Calculated properties

- hexagonal MoSSe in P6₃mc, +1.6% uniaxial strain along [1-100], other dimensions held: GFN1-xTB (tight binding) (remark: doubtful: it relaxed to a cell whose proportions differ from the given one's by over 8%) hole mass (harmonic mean over directions) 1.304 m_e, energy relative to the unstrained cell 2.009 meV/atom, uniaxial stress, positive in tension 2.073 GPa